Simulation summary

Calculations on an O atom (bonded to 2 Ga and 2 Zn; 3.93 Å from the defect) at an O vacancy (charge +2; the missing O was bonded to 2 In, 1 Ga and 1 Zn; nearest metals In at 2.3 Å, Zn at 2.5 Å, In at 3.0 Å, Ga at 3.3 Å and Ga at 3.4 Å) in amorphous InGaZnO4 (cooled at 270 K/ps) with r²SCAN (remark: not checked against measurements; a learned potential made the glass; includes a lasting rearrangement of the glass; without the cell's charged background, about 0.2 eV higher per unit of positive charge; with the core hole its sign may differ) yield an O 1s XPS binding energy shift (initial-state approximation) referenced to the mean of all O sites in the defect-free film of 0.65 eV and an O 1s binding energy shift in the initial-state approximation, relative to the same atom without the defect of 0.14 eV.